Relaxed structures from a DFT study of In on P's site at the P core of the 90° Shockley partial in InP (F-43m)

They can include metastable forms and reference structures, such as a clean host or a free molecule. Learned potentials proposed many of the starting structures, and made any amorphous part.

The defect in the dipole's cell (In289P287, net moment 2 μB), relaxed in r2SCAN:
576
Lattice="20.4103 -20.5032 0.021 22.9027 20.5032 -0.0398 0 0 16.707" pbc="T T T"
P 11.424 -10.665 0.017
P 21.139 -7.266 0.005
P 28.303 -7.27 0.003
In 8.952 -6.364 0.011
In 23.548 -6.406 0.004
In 30.7 -6.434 0.024
P 30.78 -3.867 0.01
P 37.688 -3.925 -0.003
P 8.851 -3.809 0.01
P 23.698 -3.847 0.003
In 18.932 -2.989 0
In 26.106 -2.978 0
P 19.366 -0.456 -0.004
In 1.104 0.43 -0.003
In 8.181 0.405 0.033
P 36.874 2.941 -0.01
P 22.074 2.982 -0.001
In 24.494 3.848 0.003
In 17.376 3.897 0
P 17.438 6.441 0.012
P 24.606 6.402 0.021
P 31.885 6.361 0.037
In 19.83 7.278 0.005
In 27.021 7.264 0
In 34.307 7.256 -0.011
P 12.627 9.787 -0.005
P 19.831 9.831 0.014
P 27.058 9.826 -0.027
In 15.014 10.627 0.049
In 22.225 10.694 0.024
In 29.476 10.686 -0.002
P 29.441 13.249 -0.024
P 22.179 13.252 -0.026
In 17.385 14.03 -0.005
In 24.584 14.106 -0.031
P 3.528 -0.44 0.063
In 31.868 3.782 0.114
P 15 13.176 0.09
In 14.545 0.592 0.197
In 33.181 -3.086 0.286
P 33.928 -0.614 0.898
In 12.055 0.595 1.463
P 36 -0.625 1.739
P 12.756 -3.716 1.926
In 12.677 -6.294 2.026
P 30.053 -0.5 2.01
In 25.393 0.436 2
In 40.844 0.461 2.03
P 11.423 3.037 2.014
In 6.751 3.895 2.031
In 13.785 3.94 2.05
In 9.06 7.278 2.033
P 20.831 16.652 2.047
In 23.221 17.517 2.04
P 22.835 20.063 2.041
P 17.621 -17.497 2.084
In 20.034 -16.642 2.089
P 19.911 -14.09 2.09
P 27.078 -14.062 2.068
In 15.03 -13.263 2.095
In 22.318 -13.241 2.09
P 15.043 -10.684 2.087
P 22.286 -10.685 2.088
P 29.439 -10.683 2.082
In 31.845 -9.901 2.097
In 10.222 -9.758 2.107
In 17.469 -9.822 2.092
In 24.685 -9.825 2.09
P 31.84 -7.362 2.096
P 17.521 -7.257 2.099
P 24.722 -7.272 2.089
P 10.235 -7.172 2.096
In 19.947 -6.406 2.094
In 27.123 -6.433 2.09
P 27.232 -3.876 2.084
P 5.221 -3.813 2.099
P 20.102 -3.846 2.1
In 36.507 -3.138 2.099
In 22.526 -2.972 2.084
In 29.624 -3.042 2.097
In 7.646 -2.912 2.137
In 15.283 -2.926 2.059
P 15.908 -0.44 2.119
P 22.951 -0.433 2.065
In 4.78 0.431 2.127
In 18.281 0.424 2.111
P 4.387 2.977 2.068
P 18.508 2.981 2.088
P 25.715 2.982 2.078
In 35.542 3.727 2.077
In 28.165 3.824 2.076
In 20.901 3.85 2.091
P 35.507 6.322 2.065
P 21.006 6.408 2.095
P 28.246 6.392 2.083
P 13.837 6.474 2.086
In 30.678 7.242 2.129
In 16.242 7.26 2.101
In 23.408 7.269 2.105
P 16.234 9.807 2.121
P 23.45 9.829 2.076
P 30.715 9.823 2.083
In 18.623 10.662 2.101
In 25.856 10.7 2.061
P 18.581 13.217 2.091
P 25.812 13.262 2.06
In 20.964 14.097 2.059
In 28.229 14.13 2.067
In 34.218 -6.538 2.223
P 7.234 -0.375 2.252
P 33.035 2.885 2.251
P 34.16 -3.999 2.408
In 32.353 0.417 2.653
P 12.322 -0.417 3.854
P 39.553 -0.414 4.045
In 28.832 0.428 4.042
In 37.073 0.438 3.986
P 13.866 -7.179 4.147
In 11.648 -2.881 4.086
P 26.452 -0.45 4.136
In 1.133 0.442 4.143
P 14.923 2.974 4.123
P 36.845 2.979 4.147
P 7.873 3.106 4.14
In 39.286 3.843 4.127
In 10.264 3.939 4.111
P 10.254 6.481 4.122
P 27.095 9.851 4.139
In 22.215 10.687 4.126
P 22.169 13.247 4.142
P 29.514 13.319 4.149
In 24.574 14.1 4.143
P 24.435 16.655 4.132
In 19.623 17.557 4.109
P 21.225 -17.512 4.176
In 23.626 -16.657 4.18
P 16.275 -14.101 4.177
P 23.504 -14.104 4.178
In 25.899 -13.252 4.173
In 18.696 -13.245 4.177
P 11.435 -10.677 4.181
P 18.678 -10.686 4.176
P 25.851 -10.701 4.177
In 28.247 -9.877 4.176
In 13.845 -9.763 4.165
In 21.092 -9.833 4.176
P 21.142 -7.275 4.176
P 28.25 -7.336 4.18
In 30.66 -6.595 4.191
In 16.316 -6.362 4.182
In 23.547 -6.408 4.174
In 9.036 -6.231 4.187
P 30.642 -4.071 4.17
P 23.69 -3.853 4.17
P 37.699 -3.899 4.199
P 16.435 -3.8 4.19
P 9.069 -3.626 4.194
In 3.938 -2.985 4.177
In 18.902 -2.965 4.181
In 26.094 -2.995 4.166
P 3.535 -0.443 4.172
P 19.365 -0.434 4.239
In 14.718 0.401 4.195
In 21.795 0.434 4.182
P 29.359 2.948 4.187
P 22.09 2.986 4.174
In 17.312 3.831 4.168
In 24.508 3.853 4.166
P 17.409 6.39 4.187
P 24.618 6.416 4.189
P 31.879 6.353 4.242
In 34.31 7.24 4.16
In 12.651 7.287 4.173
In 19.804 7.25 4.181
In 27.036 7.281 4.167
P 12.634 9.827 4.179
P 19.824 9.808 4.18
In 15.042 10.615 4.216
In 29.514 10.738 4.16
In 17.386 14.046 4.184
In 31.851 3.774 4.332
P 15.02 13.155 4.264
In 8.36 0.588 4.379
In 32.926 -3.125 4.491
P 32.254 -0.635 5.13
In 10.846 0.59 5.649
P 30.176 -0.632 5.953
P 36.12 -0.498 6.134
In 40.814 0.439 6.141
In 29.583 -3.127 6.242
P 11.429 3.039 6.175
In 13.819 3.857 6.224
In 28.129 3.858 6.247
P 13.834 6.414 6.242
In 9.065 7.274 6.223
P 23.451 9.829 6.172
P 30.736 9.84 6.239
In 25.859 10.693 6.22
P 25.807 13.252 6.227
In 28.224 14.113 6.23
In 20.945 14.161 6.192
P 20.821 16.708 6.198
In 23.223 17.543 6.214
P 22.847 20.09 6.187
P 17.596 -17.512 6.258
In 20.016 -16.658 6.264
P 19.9 -14.102 6.268
P 27.08 -14.064 6.275
In 22.309 -13.251 6.268
In 15.072 -13.218 6.265
P 15.056 -10.653 6.253
P 22.276 -10.693 6.268
P 29.448 -10.682 6.265
In 31.851 -9.879 6.294
In 10.243 -9.76 6.266
In 17.482 -9.813 6.262
In 24.674 -9.833 6.262
P 17.532 -7.255 6.255
P 24.707 -7.279 6.266
P 31.844 -7.338 6.303
P 10.241 -7.174 6.27
In 27.109 -6.456 6.269
In 19.956 -6.407 6.262
In 12.68 -6.294 6.259
P 20.108 -3.853 6.256
P 27.193 -3.903 6.266
P 5.205 -3.837 6.255
P 12.747 -3.712 6.267
In 22.531 -2.984 6.26
In 36.505 -3.046 6.273
In 7.617 -2.915 6.26
In 15.253 -2.911 6.301
P 6.992 -0.428 6.314
P 22.958 -0.447 6.265
In 4.625 0.433 6.291
In 18.122 0.43 6.313
In 25.363 0.449 6.251
P 4.38 2.989 6.254
P 18.484 2.976 6.262
P 25.696 2.991 6.26
In 20.891 3.836 6.26
In 6.755 3.891 6.255
In 35.634 3.85 6.278
P 21.001 6.399 6.266
P 28.226 6.419 6.27
P 35.556 6.409 6.252
In 16.23 7.244 6.278
In 23.402 7.266 6.281
In 30.661 7.268 6.305
P 16.234 9.794 6.3
In 18.628 10.647 6.27
P 18.591 13.204 6.258
In 34.235 -6.53 6.37
P 15.661 -0.374 6.419
P 33.217 2.942 6.433
P 34.191 -3.986 6.487
In 33.842 0.467 6.824
P 10.577 -0.431 8.026
In 29.13 0.436 8.194
In 37.357 0.409 8.167
In 22.245 10.84 8.167
In 25.893 -13.202 8.348
In 13.848 -9.797 8.349
In 28.275 -9.824 8.349
P 13.898 -7.228 8.325
In 16.338 -6.396 8.349
P 37.692 -3.927 8.349
P 16.486 -3.844 8.346
In 3.973 -2.956 8.349
In 26.102 -2.968 8.347
In 11.277 -2.898 8.256
P 19.366 -0.461 8.347
P 26.648 -0.442 8.264
P 39.742 -0.446 8.276
In 21.77 0.427 8.332
P 36.874 2.941 8.344
P 7.931 2.989 8.32
P 29.39 2.977 8.314
P 14.999 3.11 8.337
In 10.292 3.895 8.275
In 24.49 3.853 8.344
In 39.289 3.857 8.321
P 10.254 6.442 8.303
In 12.655 7.247 8.329
In 34.306 7.257 8.343
P 12.647 9.79 8.343
P 19.874 9.848 8.35
P 27.124 9.831 8.281
In 29.53 10.696 8.327
P 29.456 13.26 8.326
P 22.165 13.368 8.276
In 17.393 14.028 8.344
In 24.597 14.142 8.306
P 24.461 16.695 8.301
In 19.636 17.501 8.318
P 21.215 -17.515 8.354
In 23.614 -16.656 8.36
P 16.278 -14.088 8.358
P 23.509 -14.098 8.356
In 18.699 -13.236 8.359
P 11.423 -10.663 8.37
P 18.675 -10.676 8.356
P 25.871 -10.654 8.351
In 21.09 -9.825 8.356
P 21.138 -7.265 8.357
P 28.304 -7.269 8.358
In 8.966 -6.355 8.36
In 23.547 -6.404 8.356
In 30.702 -6.433 8.379
P 30.782 -3.866 8.365
P 8.859 -3.801 8.364
P 23.696 -3.843 8.352
In 18.932 -2.993 8.351
P 3.535 -0.423 8.415
In 1.107 0.435 8.352
In 8.188 0.417 8.382
P 22.072 2.974 8.35
In 17.375 3.903 8.353
P 17.45 6.45 8.364
P 24.582 6.409 8.387
P 31.883 6.363 8.39
In 19.848 7.289 8.36
In 27.003 7.267 8.364
In 15.04 10.624 8.391
P 15.008 13.174 8.442
In 14.544 0.596 8.55
In 31.864 3.784 8.467
In 33.183 -3.087 8.642
P 33.93 -0.615 9.255
In 12.054 0.599 9.817
P 36.004 -0.627 10.093
P 12.752 -3.72 10.281
In 25.391 0.432 10.347
In 26.012 10.831 10.342
P 17.621 -17.501 10.439
In 20.033 -16.643 10.445
P 19.911 -14.091 10.444
P 27.081 -14.059 10.42
In 15.029 -13.263 10.448
In 22.318 -13.241 10.444
P 15.039 -10.685 10.444
P 22.285 -10.685 10.441
P 29.447 -10.682 10.433
In 31.856 -9.902 10.444
In 17.466 -9.824 10.447
In 24.684 -9.824 10.443
P 31.845 -7.362 10.448
P 24.721 -7.27 10.442
In 19.945 -6.408 10.447
In 27.121 -6.428 10.441
In 12.676 -6.296 10.38
P 27.229 -3.87 10.432
In 22.524 -2.976 10.437
In 29.622 -3.041 10.449
In 15.276 -2.937 10.412
P 30.05 -0.499 10.362
P 22.949 -0.437 10.417
In 40.845 0.455 10.388
P 18.469 2.942 10.442
P 4.39 2.981 10.423
P 11.421 3.041 10.368
P 25.71 2.978 10.423
In 35.542 3.725 10.431
In 20.861 3.778 10.448
In 28.159 3.823 10.43
In 6.754 3.898 10.384
In 13.784 3.941 10.403
P 35.506 6.322 10.419
P 28.243 6.392 10.434
P 13.839 6.475 10.438
In 9.063 7.279 10.384
In 23.44 9.818 10.418
P 30.714 9.827 10.441
In 18.647 10.664 10.437
P 18.585 13.215 10.445
P 25.86 13.365 10.404
In 20.969 14.084 10.422
In 28.28 14.187 10.418
P 20.837 16.645 10.406
In 23.224 17.518 10.394
P 22.837 20.064 10.395
In 10.223 -9.758 10.465
P 17.519 -7.258 10.452
P 10.235 -7.172 10.451
P 5.244 -3.768 10.452
P 20.1 -3.849 10.453
In 36.513 -3.141 10.453
In 7.668 -2.886 10.491
P 15.892 -0.454 10.472
In 4.787 0.436 10.484
In 18.265 0.393 10.464
P 20.934 6.317 10.457
In 30.676 7.245 10.481
In 16.245 7.26 10.451
P 16.253 9.807 10.469
In 34.225 -6.541 10.575
P 7.246 -0.355 10.605
P 33.032 2.886 10.604
In 23.342 7.094 10.559
P 34.165 -4.001 10.762
In 32.352 0.417 11.006
P 12.314 -0.418 12.208
In 37.08 0.431 12.342
In 11.648 -2.883 12.442
P 39.559 -0.432 12.403
In 28.829 0.427 12.395
P 21.225 -17.515 12.531
In 23.627 -16.658 12.536
P 16.274 -14.102 12.53
P 23.504 -14.105 12.532
In 25.9 -13.252 12.526
In 18.696 -13.246 12.53
P 11.426 -10.677 12.543
P 18.677 -10.687 12.53
P 25.852 -10.701 12.529
In 28.249 -9.876 12.525
In 13.838 -9.764 12.522
In 21.091 -9.833 12.53
P 21.141 -7.276 12.53
P 28.249 -7.334 12.53
P 13.863 -7.182 12.503
In 30.66 -6.595 12.542
In 16.314 -6.367 12.536
In 23.545 -6.408 12.528
In 9.039 -6.23 12.545
P 30.641 -4.071 12.521
P 23.688 -3.853 12.524
P 16.431 -3.806 12.545
In 3.936 -2.985 12.532
In 18.899 -2.976 12.536
In 26.092 -2.995 12.518
P 3.534 -0.443 12.524
P 26.448 -0.449 12.489
In 1.131 0.439 12.5
In 21.792 0.413 12.541
P 29.357 2.947 12.539
P 14.91 2.966 12.478
P 22.085 2.96 12.531
P 36.846 2.974 12.5
P 7.873 3.112 12.497
In 17.298 3.817 12.525
In 24.52 3.777 12.549
In 39.286 3.843 12.48
In 10.265 3.94 12.467
P 17.385 6.375 12.546
P 10.255 6.482 12.475
In 19.781 7.22 12.543
In 34.309 7.24 12.514
In 12.651 7.287 12.525
In 27.029 7.284 12.511
P 12.639 9.827 12.529
P 27.087 9.863 12.488
In 29.516 10.737 12.527
P 22.168 13.222 12.517
P 29.518 13.322 12.505
In 17.392 14.042 12.541
In 24.574 14.089 12.504
P 24.433 16.648 12.487
In 19.635 17.533 12.478
P 37.703 -3.904 12.555
P 9.071 -3.624 12.551
P 19.36 -0.447 12.594
In 14.71 0.395 12.55
P 24.647 6.321 12.594
P 31.878 6.355 12.593
P 19.74 9.78 12.569
In 15.049 10.612 12.562
P 15.025 13.152 12.618
In 8.36 0.597 12.739
In 31.848 3.776 12.685
In 22.107 10.655 12.711
In 32.926 -3.126 12.842
P 32.253 -0.636 13.481
In 10.843 0.588 14.009
P 30.175 -0.634 14.305
P 36.119 -0.5 14.487
In 40.815 0.437 14.494
P 11.425 3.036 14.532
P 22.845 20.077 14.541
P 17.597 -17.514 14.611
In 20.016 -16.659 14.617
P 19.9 -14.102 14.621
P 27.079 -14.066 14.629
In 22.31 -13.252 14.621
In 15.071 -13.219 14.618
P 15.055 -10.654 14.606
P 22.277 -10.694 14.621
P 29.447 -10.683 14.616
In 31.85 -9.88 14.643
In 10.227 -9.762 14.631
In 17.482 -9.814 14.616
In 24.675 -9.833 14.614
P 17.532 -7.256 14.61
P 24.707 -7.28 14.619
P 10.237 -7.176 14.629
In 27.109 -6.456 14.621
In 19.956 -6.409 14.617
In 12.677 -6.297 14.616
P 20.107 -3.856 14.613
P 27.191 -3.903 14.619
P 5.2 -3.842 14.61
P 12.744 -3.714 14.623
In 29.582 -3.128 14.594
In 22.53 -2.989 14.618
In 36.503 -3.048 14.625
In 7.613 -2.918 14.614
P 22.958 -0.455 14.627
In 4.62 0.425 14.648
In 25.369 0.422 14.621
P 4.379 2.983 14.609
P 18.481 2.97 14.615
P 25.71 2.957 14.646
In 20.889 3.826 14.611
In 35.635 3.848 14.629
In 6.753 3.888 14.612
In 13.814 3.852 14.582
In 28.132 3.856 14.602
P 13.822 6.409 14.6
P 20.996 6.388 14.624
P 28.233 6.418 14.612
P 35.556 6.407 14.604
In 16.215 7.236 14.636
In 23.405 7.235 14.633
In 9.064 7.273 14.577
P 30.714 9.841 14.621
In 25.848 10.686 14.582
P 18.589 13.199 14.621
P 25.803 13.244 14.587
In 20.965 14.109 14.596
In 28.219 14.109 14.584
P 20.828 16.666 14.573
In 23.221 17.527 14.571
P 31.843 -7.339 14.655
In 34.233 -6.532 14.721
In 15.251 -2.914 14.656
P 6.988 -0.431 14.666
In 18.12 0.425 14.666
In 30.664 7.267 14.659
P 16.198 9.786 14.669
P 23.446 9.799 14.683
In 18.578 10.646 14.657
P 34.189 -3.987 14.838
P 15.659 -0.379 14.773
P 33.217 2.943 14.784
In 33.841 0.467 15.174
P 10.572 -0.436 16.384
In 29.133 0.434 16.549
In 37.355 0.409 16.519
In 11.271 -2.903 16.612
P 26.655 -0.455 16.633
P 39.741 -0.445 16.627
In 10.288 3.891 16.632
P 21.214 -17.519 16.707
In 23.612 -16.658 16.713
P 16.278 -14.088 16.711
P 23.508 -14.099 16.71
In 18.7 -13.236 16.711
In 25.892 -13.203 16.701
P 18.677 -10.676 16.709
P 25.871 -10.655 16.704
In 13.849 -9.796 16.702
In 21.092 -9.825 16.709
In 28.275 -9.825 16.701
P 13.898 -7.228 16.68
In 16.339 -6.395 16.704
P 16.488 -3.842 16.701
In 3.961 -2.977 16.707
In 21.77 0.434 16.69
P 7.928 2.98 16.677
P 29.395 2.976 16.669
P 15 3.105 16.692
In 39.289 3.858 16.672
P 10.247 6.438 16.659
In 12.647 7.244 16.687
P 24.451 16.663 16.659
In 19.632 17.503 16.668
